Compound; System; Method; ∠O–Ga–O [°]
gaseous GaMe2(O2CH)⁺; doublet, cation of: (formato)dimethylgallium; ωB97X-D3(BJ); 67